Calculated properties

Sc2C (space group R-3m) by r2SCAN meta-GGA → μ_0M_s 0.037 T, spin polarization at EF -37 %
PRbSSe₂ (space group Immm) by r2SCAN+rVV10 → electron band mass 0.80 m_0